crystal, system, functional, remark, standard deviation of the initial-state O 1s core-level shift across atoms [eV], lowest O 1s core-electron binding energy (CEBE) shift from the site average in the initial-state picture [eV], maximum initial-state O 1s binding-energy shift relative to the mean over these atoms [eV]
a-InGaZnO₄ cooled at a rate of 3 × 10¹² K/s, "96 O atoms, non-defective cell, melt-quench realization 6", r²SCAN, not checked against measurements; a learned potential made the glass, 0.35, -0.63, 0.91